DFT results

compound; symmetry; functional; result
NiPd2Te2 (nickel palladium telluride); #72; DFT-r2SCAN; "percent change in lattice parameter a per 1% change in volume 0.33; relative change in lattice constant b (%) for a volume expansion of 1% 0.63; axial strain εc (%) at a volume strain of 1% 0.03"
intermetallic Co4Ni; #87; DFT-r2SCAN; "percent change in lattice parameter a per 1% change in volume 0.37; axial strain εc (%) at a volume strain of 1% 0.27"